With PET-MAD-S 1.6 (machine-learned potential), we obtain for Pb4MgSeS4 (I4/m) an E_f of -0.86 eV per atom.
Calculations on monoclinic RuO₂ (ruthenium dioxide) (C2/m) with MACE-MPA-0 (machine-learned potential) yield an E_f of -1.10 eV per atom. Experiment gives RuO2 (P42/mnm) a formation enthalpy of -1.04 eV/atom (298 K).
Calculations on orthorhombic ZnSc₂N (Cmcm) with r²SCAN yield an E_f of -1.26 eV per atom.
Calculations on ZrCrAlC (P-6m2) with BLYP (remark: doubtful: it includes the strain energy of another functional's geometry) yield an E_f of -0.34 eV per atom.
Calculations on cubic Ca₃SbBr₃ (Pm3̄m) with GGA-PBEsol yield an E_f of -1.79 eV per atom.
Calculations on orthorhombic Cd₅Sc₆Si (Cmmm) with LDA (remark: doubtful: it includes the strain energy of another functional's geometry) yield an E_f of -0.43 eV per atom.
Calculations on hexagonal ScPo (scandium polonide) (P6₃/mmc) with PET-MAD-S 1.6 (machine-learned potential) yield an E_f of -0.80 eV per atom.
Calculations on monoclinic In₂S₅ (C2/m) with SevenNet-l3i5+D3(BJ) (machine-learned potential) yield an E_f of -0.31 eV per atom.